{"compound": "alpha-PbO", "space_group": "P4/nmm", "system": "+2% uniaxial strain along [100]", "experiment": "unstrained PbO (red, tetragonal, P4/nmm): c = 5.01 Å (X-ray diffraction); unstrained PbO (tetragonal, P4/nmm): density = 9.355 g/cm³", "method": "r2SCAN+rVV10", "lattice parameter c [Å]": 5.010, "crystallographic density Dx [g/cm^3]": 9.347, "average nearest-neighbour interatomic distance [Å]": 2.304, "distance from lead to the closest atom in its first coordination shell [Å]": 2.304, "longest Pb bond length in the first coordination shell [Å]": 2.328, "average transverse strain [%]": -0.986}
{"compound": "Mn2Co3Si", "space_group": "Cmmm", "system": "-1.5% biaxial strain in the (001) plane", "method": "SevenNet-0 (machine-learned potential)", "average volume per atom [Å^3/atom]": 11.4}